- amorphous InGaZnO4 of low density (5.53 g/cm³), 24 In atoms, defect-free, quenched sample 1: DFT-r2SCAN (remark: not checked against measurements; a learned potential made the glass) site-to-site standard deviation of the initial-state indium 1s core-level shift 0.29 eV, lowest In 1s binding energy relative to the mean over In atoms (initial state) -0.53 eV, maximum initial-state In 1s CLS (site BE minus the atoms' mean BE) 0.89 eV